First-principles data

Compound & Space group & System & experimental value & Method & Calculated band gap [eV] \\
\hline
hexagonal ordered Ti$_{0.75}$Zr$_{0.25}$ & P$\bar{6}$m2, No. 187 & same cell size and shape as Sc$_3$Zr & unstrained Ti0.75Zr0.25 (alloy, α (hcp), P63/mmc): band gap = 0 eV (a metal, no gap) & DFT-r2SCAN & 0.0 \\
triclinic Rb$_2$ScInIBr$_5$ & P1, No. 1 & - & - & DFT-HSE06 & 3.2 \\
rhombohedral Sn$_7$STe$_6$ & R$\bar{3}$m, No. 166 & - & - & DFT-PBEsol & 0.0 \\
orthorhombic AgPtCuAl & Pmmm, No. 47 & - & - & LDA (VWN) & 0.0 \\
SrPdBr6 & R-3m & - & - & DFT (LDA) & 0.2 \\
triclinic Lu$_5$ScWO$_{12}$ & P1, No. 1 & - & - & HSE12+SOC & 4.8 \\
trigonal Sr$_2$GeSe$_3$ & P$\bar{3}$m1, No. 164 & same cell size and shape as Sr$_2$SnSe$_3$ & - & HSE12s & 2.1 \\
monoclinic Pb$_3$CdSe$_4$ & C2/m, No. 12 & biaxial ε$_∥$ = -0.75%, (010) plane & - & DFT (LDA) & 0.6 \\
InGa5Al2O12 & P1 & - & - & DFT-HSE06 & 4.4 \\
orthorhombic Sr$_2$PtCuP$_2$ & Amm2, No. 38 & - & - & SCAN & 0.0 \\
KNa4CuO2Se & P4/mmm & -1.5% uniaxial strain along [001] & - & N12 & 1.6 \\
cubic Sc$_2$RuIr & Fm$\bar{3}$m, No. 225 & same cell size and shape as Sc$_2$RuCo & - & DFT-HSE06 & 0.0 \\
trigonal TaNb$_2$Si$_3$C$_6$ & P3m1, No. 156 & - & - & LDA (VWN) & 0.0 \\
γ-GeTe & - & biaxial ε$_∥$ = +1%, (001) plane & unstrained GeTe (amorphous): optical gap = 0.7 eV (298 K, Tauc gap) & DFT (LDA) & 0.5 \\
InAl4As4Sb & Imm2 & - & - & HSE12 & 1.9 \\
trigonal Mg$_2$TiO$_4$ & P$\bar{3}$m1, No. 164 & [1$\bar{1}$00], [0001] shear strain component = +3% & - & DFT-r2SCAN & 4.9 \\
SrBi2HfO6 & R3 & at 6 GPa & - & DFT-HSE06 & 4.2 \\
orthorhombic SiSSe & Ima2, No. 46 & - & - & B1WC & 3.5 \\
trigonal Rb$_2$AgRhH$_6$ & P$\bar{3}$m1, No. 164 & biaxial ε$_∥$ = -1.5%, (0001) plane & - & HSE12s & 3.5 \\
monoclinic CoBr$_3$ & C2/m, No. 12 & - & - & evGW0@r²SCAN & 2.7 \\
monoclinic Pd$_2$P$_4$SO$_{11}$ & P2, No. 3 & - & - & DFT-HSE06 & 3.7 \\
orthorhombic Ti$_2$TaN$_3$ & Immm, No. 71 & - & - & DFT-HSE06 & 0.0 \\
tetragonal ordered HgSn$_{0.5}$Ge$_{0.5}$P$_2$ & I$\bar{4}$, No. 82 & - & - & DFT-HSE06 & 0.6 \\
tetragonal ordered ZrHfSi$_{0.25}$Ge$_{0.75}$ & I4mm, No. 107 & - & - & TM & 0.0 \\
YVO4 & I41/amd & - & band gap = 3.8 eV & DFT-HSE06 & 4.4 \\
orthorhombic CdScInO$_4$ & Imma, No. 74 & - & - & DFT-HSE06 & 3.5 \\
magnetite (Fe$_3$O$_4$) & - & pressure: 5 GPa & - & DFT-HSE06 & 0.0 \\
rhombohedral Li$_2$AgBiBr$_6$ & R3, No. 146 & biaxial ε$_∥$ = +2%, (0001) plane & - & HSE12s & 3.7 \\
Ir3Ru & Pm-3m & - & - & DFT-PBEsol & 0.0 \\
Sc2CAs & P63/mmc & - & - & HISS & 0.0 \\
orthorhombic ordered Zr$_{0.5}$Ti$_{0.5}$Si & Amm2, No. 38 & - & - & DFT (LDA) & 0.0 \\
rhombohedral ordered In$_{0.4}$Al$_{0.6}$Sb & R$\bar{3}$m, No. 166 & - & - & DFT-HSE06 & 0.0 \\